Computed values

DFT (r2SCAN) run on Cu in Fm-3m, F-N pair (F on Cu's site and interstitial N), 108-site supercell, 2.62 Å apart, sharing no host neighbours, N beside 5 Cu finished: shortest nitrogen-copper distance = 1.88 Å